Ca2S5Sb2 [P21/c], S-on-Sb antisite (SSb), crystallographic site 4e, x/a = 0.38, y/b = 0.66, z/c = 0.95 by r²SCAN+rVV10 with HSE06 band edges -> E(0/-) - E_VBM 0.93 eV, E_CBM - E(0/-) 1.21 eV
monoclinic O2Zr, Y–H complex (Y_{Zr}–H_{i}) by DFT-r2SCAN -> binding energy (Y_{Zr}′ + H_{i}^{•} -> (Y_{Zr}-H_{i})^{×}, positive means attraction) 0.34 eV, binding energy (Y_{Zr}′ + H_{i}′ -> (Y_{Zr}-H_{i})′′, positive means attraction) -0.08 eV